With SG4, we obtain for a neutral H interstitial in Ba2Au4GaGe3 [P-4m2] (30-atom cell, from the pure elements) (remark: doubtful: it includes the strain energy of another functional's geometry) a formation energy of 0.14 eV.
Calculations on a neutral Si-on-Zn antisite defect (SiZn) in SrZn4Si3 [P4/mmm] (32-atom cell, from the pure elements) with HSE06 (remark: doubtful: it includes the strain energy of another functional's geometry) yield a formation energy of 0.97 eV.
Calculations on a neutral Ti vacancy (site 4 of 4) in Ti3Se5 [P-1] (32-atom cell, Ti-rich) with PBEsol yield a formation energy of 3.81 eV.
With SevenNet-0 (machine-learned potential), we obtain for a neutral In vacancy (VIn) in U2Rh2In [P4/mbm] (30-atom cell, from the pure elements) a formation energy of 1.57 eV.
With WC, we obtain for a neutral O vacancy (VO) (site 6 of 6) in Mg3InAlO6 [R3m] (33-atom cell, from the pure elements) (remark: doubtful: it includes the strain energy of another functional's geometry) a formation energy of 4.68 eV.
Calculations on a neutral Nb vacancy (site 1 of 3) in TaNb7 [I4/mmm] (32-atom cell, Ta-rich) with GAM (remark: doubtful: it includes the strain energy of another functional's geometry) yield a formation energy of 4.66 eV.
With PBEsol, we obtain for a neutral O interstitial in CaAu2 [Imma] (24-atom cell, Ca-rich) a formation energy of -2.40 eV.
With HSE06, we obtain for a neutral Ba vacancy (VBa) in ordered Ba0.5Ca0.5AuSb [P-3m1] (24-atom cell, from the pure elements) (remark: doubtful: it includes the strain energy of another functional's geometry) a formation energy of 3.78 eV.